First-principles data

Compound & Symmetry & Case & Functional & Remark & Result \\
\hline
zinc-blende BP & F-43m & Cu on B's site, charge -2 & HSE & from a small supercell, whose images affect the defect strongly & diagonal element of the isotropic on-site force-constant matrix of Cu 15.9 eV/Å² \\
monoclinic hafnium(IV) oxide & #14 & point defect Cu_Hf, charge state -2, 1 unpaired electron, off-center Cu & r²SCAN & - & on-site force constant of Cu along the softest direction 4.3 eV/Å²; on-site IFC of Cu (intermediate axis) 14.5 eV/Å²; on-site IFC of Cu (stiffest axis) 19.4 eV/Å² \\
diamond cubic elemental silicon & - & point defect Cu_i, neutral charge state with 1 unpaired electron & HSE & - & diagonal element of the isotropic on-site force-constant matrix of Cu 3.1 eV/Å² \\